According to DFT-r2SCAN, Cu2Si4O9 (C2) has a volume of 15.5 Å^3/atom.
According to r2SCAN+rVV10, AgIn5Po8 (C2) (no spin) has a density of 7.45 g/cm3, an E_coh of 2.81 eV atom⁻¹ and a Fermi-level density of states of 0.006 per eV per atom.
According to DFT-r2SCAN, InZr6Sc3 (P21/m) has a heat of formation of -0.14 eV atom⁻¹.
According to DFT-PBE, Ni3CoCe2 (R-3m) has a K_0 of 125 GPa.
According to r2SCAN+rVV10, UPaO5 (Ima2) has a density of 9.37 g/cm3 and an E_coh of 7.54 eV atom⁻¹.
According to r2SCAN+rVV10, KCaOs4P4 (Cmmm) has a heat of formation of -0.53 eV atom⁻¹.
According to r2SCAN+rVV10, CdHgTe2 (R3m) has a density of 6.80 g/cm3, a ΔE vs. competing phases of 4 meV per atom and an E_coh of 2.10 eV atom⁻¹.
At the DFT-r2SCAN level, IrSrF7 (C2/m) shows a highest magnetic moment on any atom of 0.85 μ_B, a saturation magnetisation μ_0M_s of 0.00 T and a ferromagnetic stabilization energy relative to the lowest competing magnetic order of -1 meV per magnetic atom.
At the DFT-PBE level, Cu3U3P4 (I-43d) shows a density of 9.77 g/cm3, a ΔE vs. competing phases of 347 meV per atom, an E_coh of 4.68 eV atom⁻¹ and a Fermi-level density of states of 1.88 per eV per atom.
According to DFT-HSE06, Li2C9O3 (P-6) has a calculated band gap of 0.00 eV.
According to DFT-r2SCAN, Cu5SrBaO8 (Pmmm) has a highest magnetic moment on any atom of 0.54 μ_B and a saturation magnetisation μ_0M_s of 0.00 T.
At the DFT-r2SCAN level, BiCsO3 (P-31c) shows a magnetic moment of 0.00 Bohr magnetons per atom.